ZrTiMn₂Co₂ (space group No. 7) | r²SCAN (remark: doubtful) | magnetic moment 0.9 μB per atom
EuMgSb (space group I4/mmm) | GGA-PBEsol | magnetic moment 2.3 μB per atom
Ta₂VS₂Se₄ (space group No. 156) | mBEEF (remark: doubtful: the cells may be in different spin or electronic states, so their differences needn't come from the stated change) | magnetic moment 0.1 μB per atom
Fe₄PtNi (space group No. 191), (0001)-plane biaxial strain: +2% | GGA-PBEsol | magnetic moment 1.5 μB per atom
pyrite-type NiF₂, all spins aligned parallel | r2SCAN+rVV10 | magnetic moment 0.7 μB per atom
NdAlSi2 (space group P-3m1) | HSE06 | magnetic moment 0.8 μB per atom
CoPd₂Ni₄ (space group No. 160) | GGA-PBEsol | magnetic moment 0.7 μB per atom
CoNi₃ (space group No. 187), (0001)-plane biaxial strain: +1.5% | r2SCAN+rVV10 | magnetic moment 1.0 μB per atom; vs experiment: unstrained Co0.25Ni0.75 (alloy, Fm-3m): saturation moment per atom = 0.89 μB